{"compound": "RbAgOsBr6", "space_group": "C2", "method": "r2SCAN+rVV10 shifted to the HSE06 gap", "zero-frequency electronic refractive index": 2.11, "ion-clamped dielectric constant": 4.46, "long-wavelength birefringence": 0.155, "birefringence at 589 nm": 1.035, "photon energy at which the direct absorption coefficient reaches 1 μm⁻¹ [eV]": 1.39, "calculated blueshift of the absorption onset from the bandgap [eV]": 0.00}
{"compound": "CeKSeS", "space_group": "R3m, No. 160", "method": "r2SCAN+rVV10 shifted to the HSE06 gap", "photon energy at which the direct absorption coefficient reaches 1 μm⁻¹ [eV]": 3.16, "calculated blueshift of the absorption onset from the bandgap [eV]": 0.01, "photon energy at which the direct absorption coefficient reaches 10 μm⁻¹ [eV]": 5.35, "α at 589 nm (direct transitions only) [per μm]": 0.00, "theoretical maximum power conversion efficiency of a 0.5 μm thick solar cell from direct absorption [%]": 2.7}
{"compound": "CdHgS2", "space_group": "P3m1, No. 156", "method": "GW (G₀W₀@r2SCAN)", "calculated band gap [eV]": 1.22}
{"compound": "TiZn", "space_group": "P4/mmm", "method": "r²SCAN", "magnetic moment per atom [Bohr magnetons per atom]": 0.00}